Computed values

triclinic Rb4Th2(P2Se6)3 in P-1, No. 2, chlorine atom occupying a selenium lattice site (Cl_{Se}), site 2i at 0.27 0.03 0.98, in the growth that favours it most
functional: r2SCAN+rVV10 with HSE06 band edges
formation energy with Fermi level at valence band top (charge +1): 0.10 eV
formation energy with Fermi level at valence band top (charge -1): 2.36 eV

cubic SiAs4Se8 in F-43m, No. 216, selenium antisite on the arsenic site (Se_{As}), in the growth that favours it most
functional: r2SCAN+rVV10 with HSE06 band edges
formation energy with Fermi level at valence band top (charge +1): 0.47 eV
formation energy with Fermi level at valence band top (charge 0): 1.07 eV
formation energy with Fermi level at valence band top (charge -1): 1.86 eV

stannite CuZn2GaSe4 in I-42m, Cu vacancy, in the growth that favours it most
functional: r2SCAN with HSE06 band edges
formation energy with Fermi level at valence band top (charge 0): 0.77 eV
formation energy with Fermi level at valence band top (charge -1): 0.83 eV

trigonal SrAs2O6 in P-31m, No. 162, lanthanum atom occupying a strontium lattice site (La_{Sr}), in the growth that favours it most
functional: r2SCAN with HSE06 band edges
formation energy with Fermi level at valence band top (charge +1): -3.01 eV
formation energy with Fermi level at valence band top (charge -1): 7.20 eV

MgSnSb2 in I-42d, interstitial H, in the growth that favours it most
functional: r2SCAN+rVV10 with HSE06 band edges
remark: further charges may be stable
formation energy with Fermi level at valence band top (charge +1): 1.08 eV
formation energy with Fermi level at valence band top (charge -1): 2.35 eV

rhombohedral Sr2CuO2Br in R-3m, No. 166, copper vacancy (V_{Cu}), in the growth that favours it most
functional: r2SCAN with HSE06 band edges
formation energy with Fermi level at valence band top (charge +1): 2.44 eV
formation energy with Fermi level at valence band top (charge 0): 2.35 eV
formation energy with Fermi level at valence band top (charge -1): 3.60 eV

rocksalt CaS in Fm-3m, No. 225, phosphorus atom occupying a sulfur lattice site (P_{S}), in the growth that favours it most
functional: r2SCAN with HSE06 band edges
formation energy with Fermi level at valence band top (charge +3): 0.17 eV
formation energy with Fermi level at valence band top (charge +2): 0.61 eV
formation energy with Fermi level at valence band top (charge +1): 0.73 eV
formation energy with Fermi level at valence band top (charge 0): 1.29 eV
formation energy with Fermi level at valence band top (charge -1): 2.72 eV

Ga2Te3 in Cc, interstitial H, in the growth that favours it most
functional: r2SCAN+rVV10 with HSE06 band edges
formation energy with Fermi level at valence band top (charge +1): 0.84 eV
formation energy with Fermi level at valence band top (charge -1): 2.23 eV

kesterite Cu2ZnGeS4 in I-4, Sb on Ge's site, in the growth that favours it most
functional: r2SCAN with HSE06 band edges
formation energy with Fermi level at valence band top (charge +1): 0.43 eV
formation energy with Fermi level at valence band top (charge 0): 1.28 eV
formation energy with Fermi level at valence band top (charge -1): 2.66 eV

stannite-type Cu2HgSnS4, interstitial hydrogen (H_{i}), in the growth that favours it most
functional: r2SCAN with HSE06 band edges
formation energy with Fermi level at valence band top (charge +1): 0.80 eV
formation energy with Fermi level at valence band top (charge 0): 1.49 eV
formation energy with Fermi level at valence band top (charge -1): 2.85 eV

Ba5Si2N6 in P212121, K on Ba's site, site 4a at 0.17 0.74 0.23, in equilibrium with the phases into which the crystal would decompose
functional: r2SCAN with HSE06 band edges
remark: further charges may be stable
formation energy with Fermi level at valence band top (charge +1): 2.42 eV
formation energy with Fermi level at valence band top (charge 0): 1.67 eV
formation energy with Fermi level at valence band top (charge -1): 2.23 eV

rhombohedral Ba7Zr(BO3)6 in R-3, No. 148, interstitial hydrogen (H_{i}), in the growth that favours it most
functional: r2SCAN with HSE06 band edges
formation energy with Fermi level at valence band top (charge +1): -1.52 eV
formation energy with Fermi level at valence band top (charge -1): 5.18 eV

zircon-type YPO4, lanthanum atom occupying an yttrium lattice site (La_{Y}), in the growth that favours it most
functional: r2SCAN with HSE06 band edges
formation energy with Fermi level at valence band top (charge 0): 0.61 eV
formation energy with Fermi level at valence band top (charge -1): 8.56 eV

tetragonal AgCuAl2Se4 in I-42m, No. 121, copper vacancy (V_{Cu}), in the growth that favours it most
functional: r2SCAN with HSE06 band edges
formation energy with Fermi level at valence band top (charge 0): 0.34 eV
formation energy with Fermi level at valence band top (charge -1): 0.47 eV

orthorhombic MgZn2S3 in Imm2, No. 44, lithium atom occupying a magnesium lattice site (Li_{Mg}), in the growth that favours it most
functional: r2SCAN with HSE06 band edges
remark: further charges may be stable
formation energy with Fermi level at valence band top (charge +1): 1.38 eV
formation energy with Fermi level at valence band top (charge 0): 1.14 eV
formation energy with Fermi level at valence band top (charge -1): 1.75 eV

wurtzite InP in P63mc, No. 186, indium antisite on the phosphorus site (In_{P}), in the growth that favours it most
functional: r2SCAN+rVV10 with HSE06 band edges
formation energy with Fermi level at valence band top (charge -2): 4.47 eV